Calculated properties

formula; space group; method; remark; highest polar longitudinal frequency [cm-1]; expt.
CaMg6VO8; P4/mmm; r²SCAN+U and HSE06; -; 724; -
orthorhombic Ba2ScInS5; Cmc21; r²SCAN and r²SCAN+rVV10; -; 364; -
clathrate-I silicon; -; r2SCAN; -; 469; Si (Fd-3m): zone-centre LO phonon 15.5 THz (degenerate LO and TO at zone centre)
rhombohedral aluminum monoxycarbide; R-3m; r2SCAN; -; 931; -
tetragonal Sr4BiSbO; I4mm; r²SCAN and r²SCAN+rVV10; -; 333; -
BiMg2O2(PO4); Pnma; r2SCAN; -; 1148; -
triclinic neodymium orthoborate; -; r2SCAN; -; 1449; -
orthorhombic Ca2HfO4; Pbam; r2SCAN; -; 644; -
Ba2NiIrO6; Fm-3m; r²SCAN+U and HSE06; -; 690; -
trigonal ordered CdSe0.5S0.5; P3m1; r²SCAN and r²SCAN+rVV10; -; 293; -
monoclinic AgGaTeS; Cc; r²SCAN and r²SCAN+rVV10; -; 364; -
monoclinic Zn2Pd3O8; C2/m; r2SCAN; -; 688; -
LiAl2(OH)6Cl layered double hydroxide; -; r²SCAN and r²SCAN+rVV10; -; 3713; -
diindium pentatelluride(I); -; r²SCAN and r²SCAN+rVV10; -; 204; -
monoclinic Ca2WO5; C2; r2SCAN; -; 863; -
Y2Ti2SiO9; C2/m; r2SCAN; has imaginary modes; 1135; -
monoclinic RhAsP; P21/c; r2SCAN; -; 434; -
orthorhombic Cs2LiVS4; Fddd; r²SCAN and r²SCAN+rVV10; -; 519; -
orthorhombic AgMgPt2O6; Cmmm; r²SCAN and HSE06; -; 703; -
cubic CaLu2O4; Fd-3m; r2SCAN; -; 578; -
monoclinic CaAgBiS3; P21/m; r2SCAN; -; 276; -
OI-hafnia; -; r2SCAN; -; 783; -
rhombohedral BaAl2Sb2O7; R32; r2SCAN; -; 1019; -
Ag2CdGeTe2Se2; C2; r²SCAN and r²SCAN+rVV10; -; 270; -
monoclinic YSbO4; C2/c; r2SCAN; -; 765; -
monoclinic Li6PS5I; Cc; r2SCAN; -; 587; -
tetragonal LaYZn2As2O2; P4mm; r2SCAN; -; 544; -
Mg2MnTaO6; P1; r²SCAN+U and HSE06; -; 806; -
tetragonal magnesium fluoride; -; r2SCAN; -; 623; -
filled skutterudite ThRu4P12; -; r2SCAN; -; 406; -
IrBr3; C2/m; r²SCAN and r²SCAN+rVV10; -; 230; -
orthorhombic trivanadium heptoxide; Pmmn; r²SCAN+U+rVV10 and HSE06; -; 1112; -